Formula & Symmetry & Case & Functional & Remark & Result \\
\hline
(100)-oriented Nb$_8$Mn surface & I4/mmm & d$_{slab}$ = 4.8 Å & r2SCAN+rVV10 & - & surface formation energy 2.72 J m-2 \\
MoRhPt & I4mm & - & r2SCAN & - & lattice constant a 2.748 Å; c lattice constant 11.71 Å \\
BaNi$_3$Ga$_2$ & P-1 & - & r2SCAN & - & lattice constant a 4.214 Å; b-axis length 7.627 Å; c lattice constant 7.918 Å \\
ε-CoSi & - & iron-for-silicon substitution, on 1 of 16 sublattice sites & SOGGA & - & substitution energy E$_{sub}$ 2.16 eV \\
MnB$_4$ & - & (010)-cut slab, approx. thickness 11 Å, C instead of the outermost B & HSE06 & - & spin polarization near E$_F$ 43.96 %; largest atomic spin magnetic moment 2.573 μ_B \\
(110)-oriented Ti$_2$ZnAl surface & P4/mmm & d$_{slab}$ = 3.9 Å & LDA & - & mean density of states in a window of roughly ±0.2 eV centred on E$_F$ 1.810 states/eV per atom \\
(110)-oriented MgY$_2$Ag surface & P4/mmm & d$_{slab}$ = 10.4 Å & r2SCAN+SOC & doubtful: it includes the strain energy of another functional's geometry & surface formation energy 1.06 J m-2 \\
V$_5$RuGa$_2$ & P-4m2 & iron-for-vanadium substitution (site 1 of 2), on 1 of 20 sublattice sites & HSE06 & - & mean density of states in a window of roughly ±0.4 eV centred on E$_F$ 0.565 states/eV per atom \\